monoclinic AlAu3Sn2 in Pm, no. 6 was studied in r²SCAN, where its plasma frequency equals 6.98 eV, its square root of the mean-square Fermi velocity equals 9.64 ×10⁵ m/s, its ρλ equals 10.5 ×10⁻¹⁶ Ω m², its lowest plasma frequency ωp equals 5.89 eV, its maximum Drude plasma frequency equals 7.48 eV and its best-axis ρλ equals 9.32 ×10⁻¹⁶ Ω m².
monoclinic Ag4SeTe2 in C2/m, no. 12 was studied in r²SCAN, where its plasma frequency equals 1.85 eV, its square root of the mean-square Fermi velocity equals 4.58 ×10⁵ m/s, its ρλ equals 70.5 ×10⁻¹⁶ Ω m², its lowest plasma frequency ωp equals 1.07 eV, its maximum Drude plasma frequency equals 2.27 eV and its best-axis ρλ equals 51.9 ×10⁻¹⁶ Ω m².
Nb2RhAu in P4/mmm was studied in r²SCAN, where its plasma frequency equals 6.07 eV, its square root of the mean-square Fermi velocity equals 6.12 ×10⁵ m/s, its ρλ equals 8.68 ×10⁻¹⁶ Ω m², its lowest plasma frequency ωp equals 5.90 eV, its maximum Drude plasma frequency equals 6.15 eV and its best-axis ρλ equals 8.44 ×10⁻¹⁶ Ω m².
Within r²SCAN, tetragonal Nb2RhV in P42/mmc, no. 131 is found to have a plasma frequency of 3.26 eV, a square root of the mean-square Fermi velocity of 2.89 ×10⁵ m/s, a ρλ of 14.9 ×10⁻¹⁶ Ω m², a lowest plasma frequency ωp of 2.58 eV, a maximum Drude plasma frequency of 3.55 eV and a best-axis ρλ of 13.0 ×10⁻¹⁶ Ω m².
Within r²SCAN, orthorhombic CrNi3S2Se2 in Cmm2, no. 35 is found to have a plasma frequency of 1.92 eV, a square root of the mean-square Fermi velocity of 1.85 ×10⁵ m/s, a ρλ of 27.2 ×10⁻¹⁶ Ω m², a lowest plasma frequency ωp of 1.87 eV, a maximum Drude plasma frequency of 1.98 eV and a best-axis ρλ of 25.3 ×10⁻¹⁶ Ω m².
Within r²SCAN, orthorhombic Mn3Zn5 in Cmmm, no. 65 is found to have a plasma frequency of 4.19 eV, a square root of the mean-square Fermi velocity of 4.88 ×10⁵ m/s, a ρλ of 14.8 ×10⁻¹⁶ Ω m², a lowest plasma frequency ωp of 3.46 eV, a maximum Drude plasma frequency of 5.04 eV and a best-axis ρλ of 9.75 ×10⁻¹⁶ Ω m².
monoclinic GePt2Y2 in C2/c, no. 15 was studied in r²SCAN, where its plasma frequency equals 2.71 eV, its square root of the mean-square Fermi velocity equals 3.20 ×10⁵ m/s, its ρλ equals 24.2 ×10⁻¹⁶ Ω m², its lowest plasma frequency ωp equals 2.12 eV, its maximum Drude plasma frequency equals 3.37 eV and its best-axis ρλ equals 16.3 ×10⁻¹⁶ Ω m².
Within r²SCAN, BaZr2N3 in Immm is found to have a plasma frequency of 3.13 eV, a square root of the mean-square Fermi velocity of 4.59 ×10⁵ m/s, a ρλ of 24.4 ×10⁻¹⁶ Ω m², a lowest plasma frequency ωp of 2.59 eV, a maximum Drude plasma frequency of 3.38 eV and a best-axis ρλ of 20.1 ×10⁻¹⁶ Ω m².
hexagonal Co2In9K in P6/mmm, no. 191 was studied in r²SCAN, where its plasma frequency equals 2.50 eV, its square root of the mean-square Fermi velocity equals 4.76 ×10⁵ m/s, its ρλ equals 45.0 ×10⁻¹⁶ Ω m², its lowest plasma frequency ωp equals 2.43 eV, its maximum Drude plasma frequency equals 2.64 eV and its best-axis ρλ equals 36.3 ×10⁻¹⁶ Ω m².
orthorhombic Mg5Zn6Zr in Cmmm, no. 65 was studied in r²SCAN, where its plasma frequency equals 4.43 eV, its square root of the mean-square Fermi velocity equals 6.24 ×10⁵ m/s, its ρλ equals 17.3 ×10⁻¹⁶ Ω m², its lowest plasma frequency ωp equals 4.14 eV, its maximum Drude plasma frequency equals 4.92 eV and its best-axis ρλ equals 14.9 ×10⁻¹⁶ Ω m².
tetragonal SiVY in P4/nmm, no. 129 was studied in r²SCAN, where its plasma frequency equals 3.06 eV, its square root of the mean-square Fermi velocity equals 4.05 ×10⁵ m/s, its ρλ equals 21.8 ×10⁻¹⁶ Ω m², its lowest plasma frequency ωp equals 1.90 eV, its maximum Drude plasma frequency equals 3.50 eV and its best-axis ρλ equals 16.9 ×10⁻¹⁶ Ω m².
Sr3FeGe2O9 in P-3m1 was studied in r2SCAN+U, where its plasma frequency equals 1.50 eV, its square root of the mean-square Fermi velocity equals 2.30 ×10⁵ m/s, its ρλ equals 58.5 ×10⁻¹⁶ Ω m², its lowest plasma frequency ωp equals 0.97 eV, its maximum Drude plasma frequency equals 1.71 eV and its best-axis ρλ equals 48.0 ×10⁻¹⁶ Ω m².
monoclinic PtSr2Zn2 in C2/m, no. 12 was studied in r²SCAN, where its plasma frequency equals 3.25 eV, its square root of the mean-square Fermi velocity equals 4.27 ×10⁵ m/s, its ρλ equals 22.0 ×10⁻¹⁶ Ω m², its lowest plasma frequency ωp equals 2.76 eV, its maximum Drude plasma frequency equals 3.82 eV and its best-axis ρλ equals 16.6 ×10⁻¹⁶ Ω m².
Within r²SCAN, BaAg6Ga2 in P4/mmm is found to have a plasma frequency of 5.03 eV, a square root of the mean-square Fermi velocity of 7.26 ×10⁵ m/s, a ρλ of 15.4 ×10⁻¹⁶ Ω m², a lowest plasma frequency ωp of 4.68 eV, a maximum Drude plasma frequency of 5.65 eV and a best-axis ρλ of 12.8 ×10⁻¹⁶ Ω m².
Y3RuSn2 in Pnma was studied in r²SCAN, where its plasma frequency equals 1.56 eV, its square root of the mean-square Fermi velocity equals 1.92 ×10⁵ m/s, its ρλ equals 44.0 ×10⁻¹⁶ Ω m², its lowest plasma frequency ωp equals 1.01 eV, its maximum Drude plasma frequency equals 2.22 eV and its best-axis ρλ equals 24.4 ×10⁻¹⁶ Ω m².
Y2Pt5Cu5 in Pmmm was studied in r²SCAN, where its plasma frequency equals 4.56 eV, its square root of the mean-square Fermi velocity equals 6.45 ×10⁵ m/s, its ρλ equals 16.4 ×10⁻¹⁶ Ω m², its lowest plasma frequency ωp equals 4.11 eV, its maximum Drude plasma frequency equals 5.08 eV and its best-axis ρλ equals 13.7 ×10⁻¹⁶ Ω m².